First-principles data

| compound | symmetry | case | theory | mean atomic volume [Å3/atom] |
|---|---|---|---|---|
| MgZnO2 | C2/m | at 2.5 GPa | DFT (r2SCAN) | 9.4 |